Computed values

monoclinic (P21/c) Hf0.5Zr0.5O2 with Zn on 3.12% of the cation sites and W on 3.12% of the cation sites, stress-free, one quasi-random Hf15Zr15ZnWO64 cell / r2SCAN+rVV10 / effective coordination number of W: 6.3 / mean bond length at W sites: 1.971 angstrom / effective coordination number of O: 3.4 / mean bond length at O sites: 2.124 angstrom